Calculated properties

| compound | symmetry | functional | result |
|---|---|---|---|
| Pa2PI2 | #164 | r2SCAN+rVV10 | plasma energy 1.74 eV; rms Fermi velocity ⟨v_F²⟩^(1/2) 2.72 ×10⁵ m/s; resistivity–mean free path product (ρλ) 47.3 ×10⁻¹⁶ Ω m²; minimum plasma frequency 0.25 eV; ωp,max 2.13 eV; resistivity–mean free path product along the best axis 32.0 ×10⁻¹⁶ Ω m² |
| LaZn3Ge2 | C2/m | r2SCAN meta-GGA | wavelength at the reflectance minimum 530 nm; minimum reflectance of the dip 55 % |
| barićite (Mg3(PO4)2·8H2O) | - | r2SCAN+rVV10 | mean Bader charge on magnesium atoms 1.77 e; mean Bader charge on hydrogen atoms 0.64 e; mean Bader charge on phosphorus atoms 3.87 e; mean Bader charge on oxygen atoms -1.45 e |
| PaPt2Zn | R-3m | r2SCAN meta-GGA | Pa 6d PDOS per atom integrated over occupied states 3.3; DOS-weighted average of E − EF over occupied Pa 6d states -3.41 eV; Pa 5f PDOS per atom integrated over occupied states 1.7; DOS-weighted average of E − EF over occupied Pa 5f states -1.67 eV; Pt 5d PDOS per atom integrated over occupied states 8.9; DOS-weighted average of E − EF over occupied Pt 5d states -3.89 eV |
| MgAu6Al5 | #65 | r2SCAN meta-GGA | plasma energy 7.52 eV; rms Fermi velocity ⟨v_F²⟩^(1/2) 11.6 ×10⁵ m/s; resistivity–mean free path product (ρλ) 10.8 ×10⁻¹⁶ Ω m²; minimum plasma frequency 7.32 eV; ωp,max 7.66 eV; resistivity–mean free path product along the best axis 10.4 ×10⁻¹⁶ Ω m² |
| Ag2Mg(SeO3)2 | #12 | r2SCAN meta-GGA | hole eff. mass (9° from c) 0.72 m₀; mh* (9° from a*) 2.9 m₀; mh* (∥ b) 8.2 m₀ |
| hydrazinium pentazolate | #14 | r2SCAN+rVV10 | effective mass of electrons at an angle of 17° to [10−1] 2.1 m₀; me* along b 2.1 m₀; effective mass of electrons at an angle of 6° to [101] 4.8 m₀ |
| Ba6Ag5Zn | Cmmm | r2SCAN meta-GGA | PDOS(EF) of barium 5d orbitals per eV per atom of Ba 1.26; PDOS(EF) of silver 4d orbitals per eV per atom of Ag 0.038; PDOS(EF) of zinc 3d orbitals per eV per atom of Zn 0.007 |